Calculated properties

compound	space group	functional	result
GdWB4	Pbam	r2SCAN	electrons per atom (filled shells, Gd 5d) 2.1; band centre from the valence band top (filled shells, Gd 5d) -3.89 eV; electrons per atom (filled shells, Gd 4f) 7.1; band centre from the valence band top (filled shells, Gd 4f) -4.51 eV; electrons per atom (filled shells, W 5d) 4.7; band centre from the valence band top (filled shells, W 5d) -3.37 eV
rhombohedral Y₈Ge₃Se₃S	R3̄m	r2SCAN+rVV10	electrons per atom (filled shells, Se 4p) 4.6; band centre from the Fermi level (filled shells, Se 4p) -4.57 eV; electrons per atom (filled shells, S 3p) 4.7; band centre from the Fermi level (filled shells, S 3p) -4.94 eV
ScZrN2	R-3m	r2SCAN	electrons per atom (filled shells, Sc 3d) 1.5; band centre from the Fermi level (filled shells, Sc 3d) -4.01 eV; electrons per atom (filled shells, Zr 4d) 2.3; band centre from the Fermi level (filled shells, Zr 4d) -4.42 eV; electrons per atom (filled shells, N 2p) 4.2; band centre from the Fermi level (filled shells, N 2p) -4.71 eV
tetragonal Co₄TaYB₄	P4/mmm	r2SCAN	electrons per atom (filled shells, B 2p) 2.6; band centre from the Fermi level (filled shells, B 2p) -3.90 eV
hexagonal Fe₆ErGe₆	P6/mmm	r2SCAN	electrons per atom (filled shells, Er 5d) 2.6; band centre from the Fermi level (filled shells, Er 5d) -3.55 eV; electrons per atom (filled shells, Fe 3d) 6.8; band centre from the Fermi level (filled shells, Fe 3d) -2.94 eV; electrons per atom (filled shells, Ge 4s) 1.4; band centre from the Fermi level (filled shells, Ge 4s) -9.37 eV
La2FeRuAs2O2	P-4m2	r2SCAN	electrons per atom (filled shells, Ru 4d) 7.5; band centre from the Fermi level (filled shells, Ru 4d) -2.66 eV; electrons per atom (filled shells, As 4s) 1.6; band centre from the Fermi level (filled shells, As 4s) -11.81 eV; electrons per atom (filled shells, As 4p) 3.7; band centre from the Fermi level (filled shells, As 4p) -3.93 eV
Y2Au8Ga	Immm	r2SCAN	electrons per atom (filled shells, Ga 4p) 2.5; band centre from the Fermi level (filled shells, Ga 4p) -4.15 eV
tetragonal Rh₂Zr₂Y	I4/mmm	r2SCAN	electrons per atom (filled shells, Y 4d) 1.8; band centre from the Fermi level (filled shells, Y 4d) -1.81 eV; electrons per atom (filled shells, Zr 4d) 3.0; band centre from the Fermi level (filled shells, Zr 4d) -2.10 eV; electrons per atom (filled shells, Rh 4d) 8.3; band centre from the Fermi level (filled shells, Rh 4d) -2.92 eV
V6IrSn	Pm-3	r2SCAN	electrons per atom (filled shells, Sn 5p) 3.2; band centre from the Fermi level (filled shells, Sn 5p) -3.82 eV
tetragonal TcRb₂I₄Br₂	I4/mmm	r2SCAN+rVV10	electrons per atom (filled shells, Rb 4p) 6.0; band centre from the valence band top (filled shells, Rb 4p) -10.26 eV; electrons per atom (filled shells, Tc 4d) 5.5; band centre from the valence band top (filled shells, Tc 4d) -3.02 eV; electrons per atom (filled shells, I 5p) 5.4; band centre from the valence band top (filled shells, I 5p) -1.72 eV
Y2(SeO3)3	P-1	r2SCAN	electrons per atom (filled shells, Y 4d) 1.1; band centre from the valence band top (filled shells, Y 4d) -3.15 eV; electrons per atom (filled shells, Se 4p) 2.1; band centre from the valence band top (filled shells, Se 4p) -4.67 eV; electrons per atom (filled shells, O 2p) 4.9; band centre from the valence band top (filled shells, O 2p) -2.45 eV
C15 Rh₂La	-	r2SCAN	electrons per atom (filled shells, La 5d) 2.2; band centre from the Fermi level (filled shells, La 5d) -2.63 eV; electrons per atom (filled shells, La 4f) 0.2; band centre from the Fermi level (filled shells, La 4f) -1.80 eV; electrons per atom (filled shells, Rh 4d) 8.3; band centre from the Fermi level (filled shells, Rh 4d) -2.32 eV
orthorhombic Ga₅ZnRh₆	Cmmm	r2SCAN	electrons per atom (filled shells, Ga 4p) 2.1; band centre from the Fermi level (filled shells, Ga 4p) -4.76 eV
A15 GaNb₃	-	r2SCAN	electrons per atom (filled shells, Nb 4d) 4.2; band centre from the Fermi level (filled shells, Nb 4d) -1.91 eV; electrons per atom (filled shells, Ga 4s) 1.0; band centre from the Fermi level (filled shells, Ga 4s) -7.09 eV; electrons per atom (filled shells, Ga 4p) 2.3; band centre from the Fermi level (filled shells, Ga 4p) -2.70 eV
monoclinic SnWO₄ (tin(II) tungstate)	P2/c	r2SCAN	electrons per atom (filled shells, Sn 5s) 1.7; band centre from the valence band top (filled shells, Sn 5s) -3.87 eV; electrons per atom (filled shells, Sn 5p) 0.9; band centre from the valence band top (filled shells, Sn 5p) -3.88 eV; electrons per atom (filled shells, W 5d) 3.1; band centre from the valence band top (filled shells, W 5d) -5.40 eV
tetragonal YLaS₂F₂	P4mm	r2SCAN	electrons per atom (filled shells, S 3p) 4.7; band centre from the valence band top (filled shells, S 3p) -1.53 eV; electrons per atom (filled shells, F 2p) 5.5; band centre from the valence band top (filled shells, F 2p) -5.44 eV
cubic BiGa₃	Pm3̄m	r2SCAN	electrons per atom (filled shells, Bi 6p) 2.9; band centre from the Fermi level (filled shells, Bi 6p) -3.28 eV
tetragonal Hf₂MgSc₉	P4/mmm	r2SCAN	electrons per atom (filled shells, Sc 3d) 1.9; band centre from the Fermi level (filled shells, Sc 3d) -0.92 eV; electrons per atom (filled shells, Hf 5d) 3.3; band centre from the Fermi level (filled shells, Hf 5d) -0.94 eV
PdScF6	P-1	r2SCAN	electrons per atom (filled shells, Pd 4d) 7.8; band centre from the valence band top (filled shells, Pd 4d) -3.00 eV; electrons per atom (filled shells, Sc 3d) 1.0; band centre from the valence band top (filled shells, Sc 3d) -4.22 eV; electrons per atom (filled shells, F 2p) 5.6; band centre from the valence band top (filled shells, F 2p) -3.76 eV
rhombohedral ordered Sc₂RhIn₀.₅Ga₀.₅	R3̄m	r2SCAN	electrons per atom (filled shells, In 5p) 2.7; band centre from the Fermi level (filled shells, In 5p) -2.56 eV; electrons per atom (filled shells, Ga 4s) 1.3; band centre from the Fermi level (filled shells, Ga 4s) -6.80 eV; electrons per atom (filled shells, Ga 4p) 2.7; band centre from the Fermi level (filled shells, Ga 4p) -2.54 eV
orthorhombic Ga₃Pd₅Ba	Cmcm	r2SCAN	electrons per atom (filled shells, Ba 5p) 5.9; band centre from the Fermi level (filled shells, Ba 5p) -13.60 eV; electrons per atom (filled shells, Pd 4d) 9.3; band centre from the Fermi level (filled shells, Pd 4d) -3.08 eV; electrons per atom (filled shells, Ga 4s) 1.3; band centre from the Fermi level (filled shells, Ga 4s) -6.56 eV
monoclinic YHoCs₂Se₄	P2/m	r2SCAN+rVV10	electrons per atom (filled shells, Cs 5p) 6.0; band centre from the valence band top (filled shells, Cs 5p) -8.32 eV; electrons per atom (filled shells, Ho 5d) 1.8; electrons per atom (filled shells, Y 4d) 1.7; electrons per atom (filled shells, Se 4p) 4.9; band centre from the valence band top (filled shells, Se 4p) -1.51 eV
orthorhombic Fe₃Sb₂O₄Br₄	Cmce	r2SCAN+U+rVV10	electrons per atom (filled shells, Fe 3d) 6.2; band centre from the valence band top (filled shells, Fe 3d) -3.23 eV; electrons per atom (filled shells, Sb 5s) 1.6; band centre from the valence band top (filled shells, Sb 5s) -6.76 eV; electrons per atom (filled shells, Sb 5p) 1.5; band centre from the valence band top (filled shells, Sb 5p) -4.08 eV
monoclinic NH₄SnSO₄F	P2₁/c	r2SCAN+rVV10	electrons per atom (filled shells, F 2p) 5.6; band centre from the valence band top (filled shells, F 2p) -3.37 eV
tetragonal ordered TiMnIrGe₀.₅Si₀.₅	P4̄m2	r2SCAN	electrons per atom (filled shells, Ti 3d) 2.9; band centre from the valence band top (filled shells, Ti 3d) -3.02 eV; electrons per atom (filled shells, Mn 3d) 6.2; band centre from the valence band top (filled shells, Mn 3d) -1.50 eV; electrons per atom (filled shells, Ir 5d) 8.0; band centre from the valence band top (filled shells, Ir 5d) -4.25 eV
tetragonal ordered Zr₀.₅Ti₁.₅Cu	P4mm	r2SCAN	electrons per atom (filled shells, Zr 4d) 3.3; band centre from the Fermi level (filled shells, Zr 4d) -1.67 eV; electrons per atom (filled shells, Ti 3d) 2.9; band centre from the Fermi level (filled shells, Ti 3d) -1.47 eV; electrons per atom (filled shells, Cu 3d) 9.7; band centre from the Fermi level (filled shells, Cu 3d) -3.57 eV
trigonal NpMnRbO₆	P312	r2SCAN+U	electrons per atom (filled shells, Rb 4p) 6.0; band centre from the valence band top (filled shells, Rb 4p) -8.47 eV; electrons per atom (filled shells, Mn 3d) 4.8; band centre from the valence band top (filled shells, Mn 3d) -3.80 eV; electrons per atom (filled shells, Np 6d) 1.7; band centre from the valence band top (filled shells, Np 6d) -3.73 eV
Mo2Ru5SiB2	P4/mbm	r2SCAN	electrons per atom (filled shells, B 2p) 2.4; band centre from the Fermi level (filled shells, B 2p) -4.95 eV
monoclinic CuAsP	P2₁/c	r2SCAN	electrons per atom (filled shells, Cu 3d) 9.7; band centre from the valence band top (filled shells, Cu 3d) -2.75 eV; electrons per atom (filled shells, As 4s) 1.7; band centre from the valence band top (filled shells, As 4s) -11.33 eV; electrons per atom (filled shells, As 4p) 3.6; band centre from the valence band top (filled shells, As 4p) -3.92 eV
W2Mn3Fe	R-3m	r2SCAN	electrons per atom (filled shells, W 5d) 5.1; band centre from the Fermi level (filled shells, W 5d) -2.68 eV; electrons per atom (filled shells, Mn 3d) 5.8; band centre from the Fermi level (filled shells, Mn 3d) -2.48 eV; electrons per atom (filled shells, Fe 3d) 6.8; band centre from the Fermi level (filled shells, Fe 3d) -2.63 eV
monoclinic AlPd₂Mg₃La₂	Cm	r2SCAN	electrons per atom (filled shells, La 5d) 2.5; band centre from the Fermi level (filled shells, La 5d) -1.96 eV; electrons per atom (filled shells, La 4f) 0.2; band centre from the Fermi level (filled shells, La 4f) -1.66 eV; electrons per atom (filled shells, Pd 4d) 9.4; band centre from the Fermi level (filled shells, Pd 4d) -3.54 eV
Sr3SnN	C2/m	r2SCAN+rVV10	electrons per atom (filled shells, Sn 5s) 1.7; band centre from the valence band top (filled shells, Sn 5s) -6.50 eV; electrons per atom (filled shells, Sn 5p) 3.9; band centre from the valence band top (filled shells, Sn 5p) -0.99 eV; electrons per atom (filled shells, N 2p) 4.8; band centre from the valence band top (filled shells, N 2p) -1.41 eV